{"compound": "CsCuS", "space_group": "Cmcm, #63", "method": "PET-OMat-S (machine-learned potential)", "softest optical mode frequency at q = 0 (negative if unstable) [cm-1]": 37.32}